With HSE06 hybrid DFT, we obtain for a Si monovacancy in the vicinity of the Si0.75Ge0.25(001)/SiO2 interface with Si0.75Ge0.25 biaxially strained to the Si lattice parameter (distance into Si0.75Ge0.25 from interface 2: 8.9 Å, first coordination shell of 1 Ge and 3 Si) (remark: one site in one model; shallow levels aren't counted; a nearby site is lower; a lower state of another sort isn't counted) a stable charge with the Fermi level at the VBM of Si0.75Ge0.25 of 0.00 e and a stable charge with the Fermi level at the CBM of Si0.75Ge0.25 of -2 e.
With HSE06 hybrid DFT, we obtain for an O vacancy with added H near the interface of HfO2/SiO2 on Si0.75Ge0.25(001) strained to Si (0.1 Å into the amorphous SiO2 from interface 1, the upper (001) face of Si0.75Ge0.25 against SiO2) (remark: one site in one model; shallow levels aren't counted) a stable charge with the Fermi level at the VBM of Si0.75Ge0.25 of 1 e and a stable charge with the Fermi level at the CBM of Si0.75Ge0.25 of -1 e.